{"formula": "BaF2", "sg": "Fm-3m", "case": "fluorite-type structure, in tension along [110], other stresses relaxed", "xc": "DFT-PBEsol", "true axial stress σt under 15% tensile strain [GPa]": 7.62}
{"formula": "niobium nitride", "sg": "Fm-3m", "case": "uniaxial strain εzz, z ⊥ (111), εxx = εyy = εxy = 0", "xc": "RPBE", "remark": "in r2SCAN the structure is unstable, or nearly so, even before it's strained", "true axial stress σt under 1.2% tensile strain [GPa]": 4.39, "true axial stress σt under 3% tensile strain [GPa]": 10.6, "true axial stress σt under 6% tensile strain [GPa]": 20.1, "true axial stress σt under 9% tensile strain [GPa]": 27.9, "true axial stress σt under 12% tensile strain [GPa]": 34.3, "true axial stress σt under 15% tensile strain [GPa]": 39.2}
{"formula": "Al3Sc", "sg": "Pm-3m", "case": "L12 structure, in tension along [221], other stresses relaxed", "xc": "DFT-r2SCAN", "true axial stress σt under 15% tensile strain [GPa]": 12.3, "true axial stress σt under 17.5% tensile strain [GPa]": 12.6, "true axial stress σt under 20% tensile strain [GPa]": 12.5, "true axial stress σt under 22.5% tensile strain [GPa]": 3.96}
{"formula": "tungsten", "sg": "Im-3m", "case": "ordered alloy with Cd substituting for 1 of 16 W atoms, W15Cd cell in Pm-3m, no net charge, uniaxial-stress tension in [100], other stress components zero", "xc": "DFT-r2SCAN", "true axial stress σt under 15% tensile strain [GPa]": 23.7, "true axial stress σt under 17.5% tensile strain [GPa]": 24.1, "true axial stress σt under 18.8% tensile strain [GPa]": 23.7, "true axial stress σt under 20% tensile strain [GPa]": 21.3}
{"formula": "platinum cobalt oxide", "sg": "R-3m", "case": "delafossite, uniaxial stress state, pulled along [10-10], other stress components fully relaxed", "xc": "DFT-r2SCAN", "true axial stress σt under 1% tensile strain [GPa]": 2.96, "true axial stress σt under 2.5% tensile strain [GPa]": 7.22, "true axial stress σt under 5% tensile strain [GPa]": 14.0, "true axial stress σt under 7.5% tensile strain [GPa]": 20.5, "true axial stress σt under 10% tensile strain [GPa]": 26.2, "true axial stress σt under 12.5% tensile strain [GPa]": 30.9}
{"formula": "indium nitride", "sg": "P63mc", "case": "wurtzite, uniaxial tension along [0001], all other stress components relaxed", "xc": "DFT-PBEsol", "true axial stress σt under 15% tensile strain [GPa]": 24.3, "true axial stress σt under 16.5% tensile strain [GPa]": 24.6, "true axial stress σt under 17% tensile strain [GPa]": 24.6, "true axial stress σt under 17.5% tensile strain [GPa]": 24.4, "true axial stress σt under 18.1% tensile strain [GPa]": 24.1, "true axial stress σt under 18.8% tensile strain [GPa]": 23.6}
{"formula": "Ge3N4", "sg": "P63/m", "case": "β-Si3N4-type structure, in tension along [2-1-10], other stresses relaxed", "xc": "DFT-r2SCAN", "true axial stress σt under 15% tensile strain [GPa]": 33.6, "true axial stress σt under 17.5% tensile strain [GPa]": 37.1, "true axial stress σt under 18.8% tensile strain [GPa]": 38.4, "true axial stress σt under 19.4% tensile strain [GPa]": 38.6}
{"formula": "Al3Pd2", "sg": "P-3m1", "case": "D5₁₃ structure, uniaxial tension along [2-1-10], all other stress components relaxed", "xc": "DFT-PBEsol", "remark": "past the first instability in r2SCAN", "true axial stress σt under 15% tensile strain [GPa]": 19.2, "true axial stress σt under 17.5% tensile strain [GPa]": 20.2, "true axial stress σt under 20% tensile strain [GPa]": 20.7, "true axial stress σt under 22.5% tensile strain [GPa]": 20.8, "true axial stress σt under 25% tensile strain [GPa]": 20.6, "true axial stress σt under 27.5% tensile strain [GPa]": 20.2}
{"formula": "molybdenum", "sg": "Im-3m", "case": "ordered alloy with Si substituting for 1 of 16 Mo atoms, Mo15Si cell in Pm-3m, no net charge, uniaxial-stress tension in [100], other stress components zero", "xc": "DFT-PBEsol", "true axial stress σt under 13.8% tensile strain [GPa]": 24.9, "true axial stress σt under 15% tensile strain [GPa]": 23.8}
{"formula": "titanium dioxide", "sg": "I41/amd", "case": "anatase-type lattice, tensile strain along [110] under uniaxial stress, other stresses relaxed", "xc": "DFT-PBEsol", "remark": "past the first instability in r2SCAN", "true axial stress σt under 22.5% tensile strain [GPa]": 35.8, "true axial stress σt under 25% tensile strain [GPa]": 38.4, "true axial stress σt under 27.5% tensile strain [GPa]": 40.7, "true axial stress σt under 30% tensile strain [GPa]": 42.6, "true axial stress σt under 32.5% tensile strain [GPa]": 44.2, "true axial stress σt under 35% tensile strain [GPa]": 45.3}
{"formula": "silicon carbide", "sg": "F-43m", "case": "tensile axis ∥ [221], all other σij = 0", "xc": "RPBE", "true axial stress σt under 15% tensile strain [GPa]": 44.0, "true axial stress σt under 16.2% tensile strain [GPa]": 44.3, "true axial stress σt under 17.5% tensile strain [GPa]": 44.0, "true axial stress σt under 20% tensile strain [GPa]": 40.1}
{"formula": "gallium nitride", "sg": "P63mc", "case": "ordered alloy with Sc substituting for 1 of 8 Ga atoms, wurtzite, charge-neutral Ga7ScN8 supercell, space group P3m1, uniaxial tension along [0001], other stress components relaxed", "xc": "DFT-r2SCAN", "true axial stress σt under 12.9% tensile strain [GPa]": 30.0, "true axial stress σt under 13.3% tensile strain [GPa]": 30.1, "true axial stress σt under 15% tensile strain [GPa]": 29.3}
{"formula": "vanadium nitride", "sg": "Fm-3m", "case": "tensile axis ∥ [100], all other σij = 0", "xc": "DFT-PBEsol", "remark": "in r2SCAN the structure is unstable, or nearly so, even before it's strained", "true axial stress σt under 15% tensile strain [GPa]": 34.5, "true axial stress σt under 17.5% tensile strain [GPa]": 34.0, "true axial stress σt under 20% tensile strain [GPa]": 33.0}
{"formula": "copper", "sg": "Fm-3m", "case": "ordered alloy with Os substituting for 1 of 16 Cu atoms, neutral Cu15Os cell with Im-3m symmetry, [110] tension, lateral contraction and shears free to relax", "xc": "DFT-r2SCAN", "remark": "run without spin, though a magnetic state lies lower at the highest stress", "true axial stress σt under 10% tensile strain [GPa]": 3.40}
{"formula": "titanium nitride", "sg": "Fm-3m", "case": "ordered alloy with Mo substituting for 1 of 8 Ti atoms, neutral Ti7MoN8 cell of symmetry Fm-3m, in tension along [100], other stresses relaxed", "xc": "DFT-PBEsol", "true axial stress σt under 15% tensile strain [GPa]": 35.3, "true axial stress σt under 17.5% tensile strain [GPa]": 34.4}
{"formula": "silica", "sg": "P41212", "case": "low-cristobalite structure, pulled along [100], all other stress components zero", "xc": "DFT-PBEsol", "remark": "the structure may change to another form before the highest stress", "true axial stress σt under 17.5% tensile strain [GPa]": 19.5, "true axial stress σt under 20% tensile strain [GPa]": 23.4, "true axial stress σt under 22.5% tensile strain [GPa]": 27.2, "true axial stress σt under 25% tensile strain [GPa]": 31.1, "true axial stress σt under 27.5% tensile strain [GPa]": 34.8, "true axial stress σt under 30% tensile strain [GPa]": 38.4}